First-principles data

Formula & Space group & Case & Functional & Remark & ΔE$_{sub}$ [eV] \\
\hline
Zr$_2$MgN$_3$ & Pnma & Sn$_{Mg}$, substituted fraction x = 1/8 & r2SCAN+rVV10 & doubtful: it includes the strain energy of another functional's geometry & 4.43 \\
Au$_2$Pd$_9$Mn & P4/mmm & Cd$_{Au}$, substituted fraction x = 1/8 & r2SCAN meta-GGA & - & -0.97 \\
rhombohedral perovskite CuLaO$_3$ & - & Na$_{Cu}$, substituted fraction x = 1/8 & r2SCAN meta-GGA & - & -0.01 \\
Al$_6$Ca$_4$O$_{13}$ & I-43m & C$_{Al}$, substituted fraction x = 1/12 & rev-vdW-DF2 & doubtful: it includes the strain energy of another functional's geometry & 7.47 \\
Al$_4$Pt$_3$IrY$_2$ & P-4m2 & Ta$_{Y}$, substituted fraction x = 1/8 & r2SCAN+D3(BJ) & - & 3.46 \\
wurtzite GaN & - & Re$_{Ga}$, substituted fraction x = 1/18 & MACE-MPA-0 (machine-learned potential) & - & 5.22 \\
V5S8 & C2/m & Cl substituting for V (site 3 of 3), 1 in 10 & MACE-MPA-0 (machine-learned potential) & - & 4.58 \\
blue gold (In$_2$Au) & - & Cr$_{Au}$, substituted fraction x = 1/8 & MS1 & doubtful: it includes the strain energy of another functional's geometry & 1.87 \\
Pb$_4$S$_2$SeTe & Pmm2 & I$_{Te}$, substituted fraction x = 1/4 & DFT (PBEsol) & doubtful & -0.35 \\
TaNb2Fe8Al & P3m1 & Cu substituting for Fe (site 2 of 4), 1 in 24 & vdW-DF2 & doubtful: it includes the strain energy of another functional's geometry & 0.66 \\
GeBi$_4$Te$_7$ & P-3m1 & Ru$_{Ge}$, substituted fraction x = 1/4 & r2SCAN+rVV10 & - & 0.77 \\
W4MoC5 & P-6m2 & Ti substituting for W (site 1 of 2), 1 in 16 & DFT (PBEsol) & - & 0.19 \\
Au$_2$Sc$_3$Mg & Pmc2$_1$ & Sn$_{Mg}$, substituted fraction x = 1/4 & DFT-LDA & doubtful: it includes the strain energy of another functional's geometry & -0.42 \\
GaIn$_6$Te$_4$Se$_3$ & Cm & Cl$_{Se}$ (site 3 of 3), substituted fraction x = 1/9 & DFT (PBEsol) & - & -0.30 \\
Sn$_7$Co$_5$ & I4mm & Ru$_{Co}$ (9-fold site), substituted fraction x = 1/15 & SevenNet-l3i5 (machine-learned potential) & - & -0.21 \\
Zn$_3$WZr$_4$ & P4/mmm & Ni$_{Zn}$ (next to 1 W, 5 Zn and 8 Zr), substituted fraction x = 1/12 & optPBE-vdW & doubtful: it includes the strain energy of another functional's geometry & 0.08 \\